Within r²SCAN, NaBrO4·H2O (C2/c) is found to have a heat of formation of -0.6 eV/atom.

Within r²SCAN, MoV2Zr (No. 71) is found to have a heat of formation of 0.1 eV/atom.

Within r²SCAN, B2LiNdO6Rb2 (No. 57) is found to have a heat of formation of -2.7 eV/atom.

Within r²SCAN, beta-NiZn (Pm-3m) is found to have a heat of formation of -0.2 eV/atom.

Within r²SCAN, CeLaSi (No. 139) is found to have a heat of formation of -0.6 eV/atom.

RbTlO (C2/m) was studied in r²SCAN+rVV10, where its heat of formation equals -1.1 eV/atom.

Cs2Pa3ReO12 (R-3m) was studied in r²SCAN, where its heat of formation equals -3.0 eV/atom.

Sc3Ag3Sb4 (I-43d) was studied in r²SCAN, where its heat of formation equals -0.5 eV/atom.

Within r²SCAN, CaLaCo4 (R3m) is found to have a heat of formation of 0.1 eV/atom.

Cr2Cu2O7 (No. 43) was studied in r²SCAN+U, where its heat of formation equals -1.4 eV/atom.

Within r²SCAN, Al6Ti7 (No. 166) is found to have a heat of formation of -0.3 eV/atom.

Cu5Ga6 (Immm) was studied in r²SCAN, where its heat of formation equals 0.0 eV/atom.